DFT results

r2SCAN+rVV10 run on monoclinic Hf2SbTe2 (space group P21/m) finished: main component Vzz of the EFG tensor at Sb = -6.61 ×10²¹ V/m², EFG asymmetry parameter η at the Sb site = 0.19, size of the Sb NMR quadrupolar coupling CQ = 86.8 MHz, highest Sb NQR frequency = 25.9 MHz
r2SCAN run on tetragonal La2Pd3ZnGa4 (space group P-4m2) finished: main component Vzz of the EFG tensor at La = 6.03 ×10²¹ V/m², EFG asymmetry parameter η at the La site = 0.04, size of the La NMR quadrupolar coupling CQ = 30.0 MHz, highest La NQR frequency = 6.44 MHz, main component Vzz of the EFG tensor at Zn = -1.49 ×10²¹ V/m², EFG asymmetry parameter η at the Zn site = 0.00
r2SCAN run on cubic Nb6RhAl (space group Pm-3) finished: main component Vzz of the EFG tensor at Nb = 9.30 ×10²¹ V/m², EFG asymmetry parameter η at the Nb site = 0.48, size of the Nb NMR quadrupolar coupling CQ = 71.9 MHz, highest Nb NQR frequency = 11.8 MHz, main component Vzz of the EFG tensor at Rh = 0.00 ×10²¹ V/m², main component Vzz of the EFG tensor at Al = 0.00 ×10²¹ V/m²
r2SCAN run on hexagonal LaPt2In (space group P63/mmc) finished: main component Vzz of the EFG tensor at La = -8.13 ×10²¹ V/m², EFG asymmetry parameter η at the La site = 0.00, size of the La NMR quadrupolar coupling CQ = 40.5 MHz, highest La NQR frequency = 8.68 MHz, main component Vzz of the EFG tensor at In = 16.6 ×10²¹ V/m², EFG asymmetry parameter η at the In site = 0.00
r2SCAN+U run on triclinic Cu2CoTi3(PO4)6 (space group P1) finished: main component Vzz of the EFG tensor at Co = 9.49 ×10²¹ V/m², EFG asymmetry parameter η at the Co site = 0.20, size of the Co NMR quadrupolar coupling CQ = 96.4 MHz, highest Co NQR frequency = 20.6 MHz
r2SCAN+rVV10 run on C7H2ClF3O2 (space group P21/c) finished: main component Vzz of the EFG tensor at Cl = 38.8 ×10²¹ V/m², EFG asymmetry parameter η at the Cl site = 0.13, size of the Cl NMR quadrupolar coupling CQ = 76.6 MHz, highest Cl NQR frequency = 38.4 MHz
r2SCAN run on hexagonal Sc3RhAl3Sn2 (space group P-62m) finished: main component Vzz of the EFG tensor at Sc = -1.14 ×10²¹ V/m², EFG asymmetry parameter η at the Sc site = 0.91, size of the Sc NMR quadrupolar coupling CQ = 6.06 MHz, highest Sc NQR frequency = 1.18 MHz, main component Vzz of the EFG tensor at Rh = 0.73 ×10²¹ V/m², EFG asymmetry parameter η at the Rh site = 0.00
r2SCAN run on cubic AuCr4S8 (space group F-43m) finished: main component Vzz of the EFG tensor at Au = 0.00 ×10²¹ V/m², main component Vzz of the EFG tensor at Cr = 0.29 ×10²¹ V/m², EFG asymmetry parameter η at the Cr site = 0.00, size of the Cr NMR quadrupolar coupling CQ = 1.05 MHz, highest Cr NQR frequency = 0.527 MHz
r2SCAN run on orthorhombic AgScTe2O8 (space group Cmmm) finished: main component Vzz of the EFG tensor at Ag = -4.72 ×10²¹ V/m², EFG asymmetry parameter η at the Ag site = 0.75, main component Vzz of the EFG tensor at Sc = -5.41 ×10²¹ V/m², EFG asymmetry parameter η at the Sc site = 0.80, size of the Sc NMR quadrupolar coupling CQ = 28.8 MHz, highest Sc NQR frequency = 5.74 MHz
r2SCAN+rVV10 run on Ra2Ca2Bi2S (space group I4/mmm) finished: main component Vzz of the EFG tensor at Ra = -13.2 ×10²¹ V/m², EFG asymmetry parameter η at the Ra site = 0.00, main component Vzz of the EFG tensor at Ca = -4.76 ×10²¹ V/m², EFG asymmetry parameter η at the Ca site = 0.14, size of the Ca NMR quadrupolar coupling CQ = 4.70 MHz, highest Ca NQR frequency = 1.00 MHz
r2SCAN run on RhCuGa2 (space group Cmme) finished: main component Vzz of the EFG tensor at Rh = -1.23 ×10²¹ V/m², EFG asymmetry parameter η at the Rh site = 0.55, main component Vzz of the EFG tensor at Cu = 2.42 ×10²¹ V/m², EFG asymmetry parameter η at the Cu site = 0.94, size of the Cu NMR quadrupolar coupling CQ = 12.9 MHz, highest Cu NQR frequency = 7.31 MHz
r2SCAN run on tetragonal Mn2Co2IrPtGa2 (space group P-4m2) finished: main component Vzz of the EFG tensor at Mn = -0.60 ×10²¹ V/m², EFG asymmetry parameter η at the Mn site = 0.90, size of the Mn NMR quadrupolar coupling CQ = 4.78 MHz, highest Mn NQR frequency = 1.28 MHz, main component Vzz of the EFG tensor at Ga = -1.56 ×10²¹ V/m², EFG asymmetry parameter η at the Ga site = 0.90